First-principles data

Compound; System; Method; Remark; γ_surf [J/m²]; experimental value
m-ZrO2(001); 10.4 Å thick film; RPBE; doubtful: it includes the strain energy of another functional's geometry; 1.02; ZrO2 (monoclinic, P21/c): mean surface energy 3.4 J/m² (surface enthalpy, anhydrous surface, averaged over facets, calorimetry on nanoparticles)